Pt12Si5 (P4/n): theory against experiment

### Density
| source | value | notes |
|---|---|---|
| measured | 16.83 g/cm³ | α, high-temperature, Pt12Si5 type |
| r2SCAN meta-GGA | 16.35 g/cm³ | calculated |